Computed values

Hf2Pd (Fd-3m), neutral Pd interstitial, 24-atom cell by HSE06 (remark: doubtful: the k-mesh, or the interpolation on it, may be too coarse) => N(E) within ~0.4 eV of E_F 0.663 states/eV per atom
ZrCrCN (R3m, rhombohedral), Zr-site Hf, Hf doping level: 14.3% by PBEsol (remark: not the ground state) => N(E) within ~0.4 eV of E_F 0.567 states/eV per atom, electron spin polarization in an energy window around E_F 48.32 %, total spin moment per cell 15.11 Bohr magnetons, largest local magnetic moment (spin contribution) 1.982 Bohr magnetons
Zr5HfP6 (C2/m, monoclinic), Zr-site W (site 3 of 3), 1/15 substitution by vdW-DF2 => N(E) within ~0.4 eV of E_F 0.533 states/eV per atom
Ni3Co8Rh5 (P3m1, trigonal), Co-site Fe (site 4 of 8), Fe doping level: 12.5% by PBEsol => N(E) within ~0.4 eV of E_F 1.212 states/eV per atom, electron spin polarization in an energy window around E_F -21.03 %, total spin moment per cell 17.42 Bohr magnetons, largest local magnetic moment (spin contribution) 2.476 Bohr magnetons